Computed values

When the 6-cation-layer rutile (P42/mnm) TiO2(110) slab in vacuum (p(2×1), clean surfaces, 2 substitutional Y at Ti sites with 1 O vacancy per 38 Å² cell, dopants in the middle of the film) is calculated with one-shot HSE06 on r2SCAN+rVV10 orbitals and geometries (remark: not checked against measurements), the solution energy (taking up bixbyite Y2O3 and giving off rutile TiO2) is 0.726 eV per Y.